Calculated properties

| Formula | Space group | System | Functional | Result |
|---|---|---|---|---|
| TiNiCu4Al2 | Pmmm | (010) biaxial strain, ε = +2% | r²SCAN | unit-cell parameter a 3.533 Å; unit cell dimension b 5.229 Å; cell length c 5.614 Å; volumetric mass density 6.640 g/cm3; average nearest-neighbor distance 2.572 Å; d_min(Cu–first shell) 2.541 Å |
| MgBi2O6 | P-421m | - | r²SCAN | unit-cell parameter a 4.901 Å; cell length c 9.820 Å; volumetric mass density 7.578 g/cm3; average nearest-neighbor distance 2.060 Å |